First-principles data

formula  symmetry  system  method  remark  result
ZnCdSe<sub>2</sub>  P3m1  Se-on-Cd antisite (SeCd)  r2SCAN+rVV10 with HSE06 band edges  further charges may be stable  (2+/+) charge transition level above the VBM 0.21 eV; (2+/+) charge transition level below the CBM 1.55 eV; (+/0) charge transition level above the VBM 0.53 eV; (+/0) charge transition level below the CBM 1.23 eV; (0/2−) charge transition level above the VBM 1.35 eV; (0/2−) charge transition level below the CBM 0.41 eV
magnesium metasilicate perovskite  -  vacant Si site (VSi)  hybrid DFT (HSE06)  -  (3−/4−) charge transition level above the VBM 2.13 eV; (3−/4−) charge transition level below the CBM 5.81 eV
PbUO4  Pbcm  U on Pb's site  hybrid DFT (HSE06)  further charges may be stable  (−/2−) charge transition level above the VBM 1.95 eV; (−/2−) charge transition level below the CBM 1.19 eV
Cu<sub>2</sub>SiSe<sub>3</sub>  Cc  substitutional Mg impurity at the Cu site (MgCu), site 4a at 0 0.09 0  r2SCAN with HSE06 band edges  -  (+/0) charge transition level above the VBM 1.38 eV; (+/0) charge transition level below the CBM 0.01 eV